Calculated properties

Crystal, Symmetry, Method, Result
NaRa2O6I, Fm-3m, r2SCAN, static dielectric constant 11.7
LaGa3, Pmmn, HSE12s, calculated band gap 0.00 eV
BaBe2PAs, I4mm, HSE06, formation energy -0.79 eV/atom
LiAgSr2As2, P-4m2, PBEsol, energy of mixing from LiSrAs and AgSrAs in the P4/nmm structure -20.39 meV/atom